DFT results

Hf4ZrAl3C7 in P63/mmc | r2SCAN | D_calc: 8.86 g/cm³ | signed distance to the hull of all other phases (positive above): 4 meV per atom | atomisation energy per atom: 7.15 eV per atom | total DOS at the Fermi energy: 0.07 per eV per atom
Ba2BiAlTe2Se3 in Pnma | r2SCAN | D_calc: 5.51 g/cm³ | signed distance to the hull of all other phases (positive above): 53 meV per atom | atomisation energy per atom: 3.84 eV per atom
Ta2B2As in R-3m | vdW-DF3-opt2 | D_calc: 12.32 g/cm³ | signed distance to the hull of all other phases (positive above): 168 meV per atom | total DOS at the Fermi energy: 0.34 per eV per atom
(SF3)(BF4) in Cmc21 | r²SCAN+rVV10 | D_calc: 2.20 g/cm³ | signed distance to the hull of all other phases (positive above): 19 meV per atom | atomisation energy per atom: 4.10 eV per atom
Sc2Zr3N6 in C2/m | r2SCAN | D_calc: 5.28 g/cm³ | signed distance to the hull of all other phases (positive above): 52 meV per atom | atomisation energy per atom: 6.79 eV per atom
NiCuGa4 in P4/mmm | r2SCAN | D_calc: 7.25 g/cm³ | signed distance to the hull of all other phases (positive above): 13 meV per atom | atomisation energy per atom: 3.53 eV per atom | total DOS at the Fermi energy: 0.31 per eV per atom
Na5Ca2LaN2 in P3m1 | vdW-DF-cx | D_calc: 2.06 g/cm³ | signed distance to the hull of all other phases (positive above): 11 meV per atom | total DOS at the Fermi energy: 0.34 per eV per atom
Ba2Si3O8 in P21 | r2SCAN | D_calc: 3.96 g/cm³ | signed distance to the hull of all other phases (positive above): 0 meV per atom | atomisation energy per atom: 6.34 eV per atom; vs observed: Ba2Si3O8 (phase not stated): density = 3.93 g/cm³ (given as specific gravity)
Be2GeO4 in R-3 | r2SCAN | D_calc: 3.87 g/cm³ | signed distance to the hull of all other phases (positive above): -9 meV per atom | atomisation energy per atom: 5.72 eV per atom; vs observed: density = 3.868 g/cm³ (R-3)
BaZnOSe in R3m | rev-vdW-DF2 | D_calc: 5.31 g/cm³ | signed distance to the hull of all other phases (positive above): 16 meV per atom
SrSn2 in P-3m1 | r2SCAN | D_calc: 5.43 g/cm³ | signed distance to the hull of all other phases (positive above): 12 meV per atom | atomisation energy per atom: 3.36 eV per atom | total DOS at the Fermi energy: 0.09 per eV per atom
TiTa5W5B2 in Amm2 | r2SCAN | D_calc: 16.22 g/cm³ | signed distance to the hull of all other phases (positive above): 35 meV per atom | atomisation energy per atom: 7.76 eV per atom | total DOS at the Fermi energy: 0.59 per eV per atom